Calculated properties

[RPBE] TiNbGe2(010) slab (space group #65), 9.4 Å thick: mean density of states in a window of roughly ±0.2 eV centred on E_F = 0.667 states/eV per atom